First-principles data

| Crystal | Space group | System | Method | Computed smallest direct gap [eV] |
|---|---|---|---|---|
| ordered SnS0.5Se0.5 | Pmn2_1 | at 4 GPa | GW (G0W0@PBE) | 0.892 |